Simulation summary

At the GGA-PBEsol level, trigonal V4Cu2CN in P-3m1 shows a ΔHf of -0.46 eV per atom. According to PET-OMAD-S (machine-learned potential), tetragonal TiIrRhIn in I-4m2 ((001) plane strained biaxially by -1%) has a volume per atom of 15.2 Å³ per atom.